Ba2LaTaO6 (space group I4/m) by HSE → formation energy -3.19 eV/atom